First-principles data

Crystal & Symmetry & Case & Method & Remark & Result \\
\hline
AlAs$_{2}$In$_{2}$Sb & P3m1 & pressure: 1 GPa & PET-MAD-S 1.6 (machine-learned potential) & - & average volume per atom 28.0 Å³ per atom \\
theophrastite (H$_{2}$NiO$_{2}$) & - & +1.5% (0001) biaxial strain & rev-vdW-DF2 & - & net spin moment 0.40 μB/atom \\
Ge$_{3}$N$_{8}$Si$_{2}$Sn & Pm & +0.8% (001) biaxial strain & GGA-PBEsol & - & average volume per atom 12.4 Å³ per atom \\
SiTi & Cmmm & - & optB86b-vdW & without LO-TO splitting & highest phonon wavenumber at q = 0 (without LO–TO splitting) 359 cm-1 \\
C$_{6}$CdCs$_{2}$FeN$_{6}$ & Fm$\bar{3}$m & - & SevenNet-0 (machine-learned potential) & - & average volume per atom 19.6 Å³ per atom \\
Hf$_{3}$O$_{8}$Ti & P2/m & - & r²SCAN & - & average volume per atom 11.9 Å³ per atom \\
BiKO$_{2}$ & R$\bar{3}$m & - & r2SCAN+SOC & - & hole effective mass m$_{h}$* harmonically averaged over directions 2.435 m0 \\
N$_{4}$Nb$_{3}$Ta & P$\bar{6}$m2 & +1.5% axial strain in the [0001] direction & GGA-PBEsol & - & ΔE vs. the undeformed cell 5.366 meV/atom; uniaxial stress (+ tensile, − compressive) 11.12 GPa \\
Pb$_{4}$S$_{5}$Sb$_{2}$Te$_{2}$ & R$\bar{3}$m & - & rev-vdW-DF2 & doubtful: the gap is so narrow that the bands may be inverted & CBM effective mass 0.09 m0 \\
BaO$_{3}$Ti & Amm2 & (001) biaxial strain, ε$_{∥}$ = +1%, ε$_{⊥}$ = 0 & GGA-PBE & - & ΔE vs. the undeformed cell 2.310 meV/atom; half-trace of the in-plane stress tensor (compression negative) 3.004 GPa \\
GeSi$_{2}$ & P$\bar{3}$m1 & +2.4% axial strain in the [1$\bar{1}$00] direction & PET-MAD-S 1.6 (machine-learned potential) & - & ΔE vs. the undeformed cell 4.916 meV/atom; uniaxial stress (+ tensile, − compressive) 3.111 GPa \\
Al$_{2}$GaIn$_{4}$P$_{7}$ & R3m & -3% axial strain along [0001] at fixed cross-section & GGA-PBE & - & CBM effective mass 0.17 m0 \\